Simulation summary

We ran r²SCAN+rVV10 on hexagonal tungsten(IV) selenide (WSe2) (P-6m2) (temperature: 600 K) and found that its median speed of heat-carrying phonons along the highest-κ direction is 2.2 km/s and its median phonon lifetime (heat-carrying modes, κ_max direction) is 24 ps.
We ran r²SCAN+rVV10 on WTe2 (R3m) (at 600 K) and found that its median speed of heat-carrying phonons along the highest-κ direction is 1.8 km/s and its median phonon lifetime (heat-carrying modes, κ_max direction) is 22 ps.